hydrogen interstitial near the heterointerface of an amorphous HfO₂ film on amorphous In₃GaZn₂O₈, d = 0.2 Å from interface 1 into a-HfO₂, bonding: 1 O (q = +1), 1 In + 1 Zn (q = -1)
functional: DFT-r2SCAN
remark: one site in one model; shallow levels aren't counted
stable charge state across the a-In₃GaZn₂O₈ band gap: 1 e

missing O atom with F added, near the boundary of amorphous Al₂O₃ on amorphous In₃GaZn₂O₈, at a depth of 2.2 Å in amorphous Al₂O₃ from interface 1
functional: DFT-HSE06
remark: one site in one model; shallow levels aren't counted
stable charge state across the a-In₃GaZn₂O₈ band gap: 1 e